First-principles data

HSE06 run on monoclinic NaMg(SO4)F·2H2O (space group P2_1/m, no. 11) finished: net magnetic moment μ = 0.00 μ_B/atom
HSE06 run on triclinic Hf2ON2 (space group P1, no. 1) finished: net magnetic moment μ = 0.00 μ_B/atom
r2SCAN run on tetragonal RhZr10Sb5 (space group I422, no. 97) finished: net magnetic moment μ = 0.00 μ_B/atom
r2SCAN run on rhombohedral YTlS2 (space group R-3m, no. 166) finished: net magnetic moment μ = 0.00 μ_B/atom
r2SCAN+rVV10 run on rhombohedral Sc3BiTe2 (space group R-3m, no. 166) finished: net magnetic moment μ = 0.00 μ_B/atom
r2SCAN+rVV10 run on LiHgBr3 (space group Pnma) finished: net magnetic moment μ = 0.00 μ_B/atom
HSE06 run on orthorhombic MoCsO2F3 (space group Imma, no. 74) finished: net magnetic moment μ = 0.00 μ_B/atom
HSE06 run on orthorhombic Nb3CaO6 (space group Immm, no. 71) (remark: the magnetic order is undecided) finished: net magnetic moment μ = 0.00 μ_B/atom